Simulation summary

* PbPdSr4 [Pmn21], under uniaxial strain of -3.6% in the [010] direction, other dimensions fixed: PBE DOS within ~0.4 eV of E_F 0.598 states/eV per atom, strain-induced change in total energy 5.278 meV per atom, uniaxial normal stress (compression negative) -1.290 GPa
* Au3AgO8 [Amm2]: rev-vdW-DF2 DOS within ~0.4 eV of E_F 0.328 states/eV per atom
* TaHf5N6 [P2/m]: vdW-DF-cx DOS within ~0.4 eV of E_F 0.303 states/eV per atom
* NbW3S8 [P-6m2], biaxially strained by +3% in the (0001) plane: LDA+SOC (remark: doubtful) DOS within ~0.4 eV of E_F 0.193 states/eV per atom
* AlB3As4 [Imm2], at 1.5 GPa: r2SCAN+D3(BJ) (remark: doubtful: the average over energy may be far from the value at the Fermi level itself, and can even change the other way) DOS within ~0.4 eV of E_F 0.138 states/eV per atom
* Co3FeLi2O8 [R3m]: PBEsol DOS within ~0.4 eV of E_F 0.432 states/eV per atom, DOS spin polarization near E_F 55.23 %, largest atomic spin magnetic moment 3.484 Bohr magnetons
* Ni9Al3C [P4/mmm], -2.4% biaxial strain in the (001) plane: PBE (remark: doubtful: the average over energy may be far from the value at the Fermi level itself, and can even change the other way) DOS within ~0.4 eV of E_F 0.647 states/eV per atom
* NbTa2C3 [P-6m2]: r²SCAN DOS within ~0.4 eV of E_F 0.427 states/eV per atom
* AlCo8Zr3 [R3m], -3.6% uniaxial deformation along [0001]: PBE DOS within ~0.4 eV of E_F 1.266 states/eV per atom, DOS spin polarization near E_F -32.18 %, largest atomic spin magnetic moment 0.965 Bohr magnetons, strain-induced change in total energy 9.352 meV per atom, uniaxial normal stress (compression negative) -6.713 GPa
* Si3C2Ge [P3m1], at 3 GPa: LAK DOS within ~0.4 eV of E_F 0.189 states/eV per atom
* Mn5B2Si [I4/mcm]: LAK DOS within ~0.4 eV of E_F 0.451 states/eV per atom, DOS spin polarization near E_F 27.45 %, largest atomic spin magnetic moment 2.778 Bohr magnetons
* AlBP2 [C2/m], +1% uniaxial deformation along [010]: LDA DOS within ~0.4 eV of E_F 0.085 states/eV per atom
* Mo6C5 [C2/m]: LAK DOS within ~0.4 eV of E_F 0.576 states/eV per atom
* Bi3Tl5 [I4/mcm], +0.75% uniaxial deformation along [100]: LDA DOS within ~0.4 eV of E_F 0.521 states/eV per atom, strain-induced change in total energy 0.125 meV per atom, uniaxial normal stress (compression negative) 0.152 GPa
* GaMn2CrN [Pmm2]: LDA DOS within ~0.4 eV of E_F 0.995 states/eV per atom, DOS spin polarization near E_F 2.79 %, largest atomic spin magnetic moment 0.961 Bohr magnetons
* TiZrSi4 [C2/m], biaxially strained by +1% in the (010) plane: LDA DOS within ~0.4 eV of E_F 0.316 states/eV per atom
* HfTeSe [P-3m1]: PBE DOS within ~0.4 eV of E_F 0.233 states/eV per atom
* Sn4Co6YLa [P6/mmm]: r²SCAN (remark: doubtful) DOS within ~0.4 eV of E_F 0.757 states/eV per atom
* Pd3Pt4CoSi8 [Pm], +3.6% uniaxial deformation along [100]: LDA DOS within ~0.4 eV of E_F 0.269 states/eV per atom
* Sn2Au2CuAg [Cmcm], biaxially strained by +1.2% in the (001) plane: PBEsol DOS within ~0.4 eV of E_F 0.331 states/eV per atom, average in-plane normal stress (+ tensile, − compressive) 1.905 GPa
* Fe3AsO7 [R3m], constrained to the Fe3PO7 lattice: PBE DOS within ~0.4 eV of E_F 0.398 states/eV per atom, DOS spin polarization near E_F -6.07 %, largest atomic spin magnetic moment 3.993 Bohr magnetons
* Zr10AlSi6Sn [P-31m]: r²SCAN DOS within ~0.4 eV of E_F 0.563 states/eV per atom
* Cd3Sn5O8 [Cm], constrained to the Sn5Ge3O8 lattice: rVV10 DOS within ~0.4 eV of E_F 0.199 states/eV per atom
* PbC3O8 [Cmmm]: PBE DOS within ~0.4 eV of E_F 0.477 states/eV per atom
* MoVS4 [P-3m1], +1% uniaxial strain along [1-100], other dimensions held: LDA DOS within ~0.4 eV of E_F 0.394 states/eV per atom, largest atomic spin magnetic moment 0.000 Bohr magnetons
* Ir6ScBaSi4 [P6/mmm]: r²SCAN (remark: doubtful) DOS within ~0.4 eV of E_F 0.315 states/eV per atom
* Pt6Si5 [P21/m], -1% uniaxial deformation along [010]: LDA DOS within ~0.4 eV of E_F 0.168 states/eV per atom
* Co8Nb3Ta [R3m], +1.6% uniaxial deformation along [0001]: LDA DOS within ~0.4 eV of E_F 1.580 states/eV per atom, largest atomic spin magnetic moment 0.002 Bohr magnetons
* Pt4S5Se3 [Pm]: GFN1-xTB (tight binding) (remark: doubtful: it relaxed to a cell whose proportions differ from the given one's by over 8%) DOS within ~0.4 eV of E_F 0.102 states/eV per atom
* Mo3TaS5Se3 [Pm], under uniaxial strain of +1.5% in the [001] direction, other dimensions fixed: PBE+D3(BJ) DOS within ~0.4 eV of E_F 0.234 states/eV per atom, strain-induced change in total energy 0.547 meV per atom, uniaxial normal stress (compression negative) 0.886 GPa
* lacunar spinel GaMo4Se8, biaxially strained by +1.6% in the (001) plane: PBEsol (remark: doubtful) DOS within ~0.4 eV of E_F 0.376 states/eV per atom
* Ti5HfSi6 [Pmmm]: PBE DOS within ~0.4 eV of E_F 0.601 states/eV per atom